near-interfacial V_O defect containing 2 added H atoms, a-SiO2 on a-InGaZnO4, 0.7 Å into the amorphous InGaZnO4 from interface 2 by HSE (remark: one site in one model; shallow levels aren't counted; the passivant doesn't stay bonded at the defect; includes a wider rearrangement of the stack; its depth differs with its charge) → stable charge q between the valence and conduction band edges of a-InGaZnO4 4 e